Simulation summary

Ge2SiN4 (space group Fd-3m) by r2SCAN meta-GGA (remark: doubtful: it includes the strain energy of another functional's geometry) => energy per atom with Imma (form 1) set to zero 77.42 meV atom⁻¹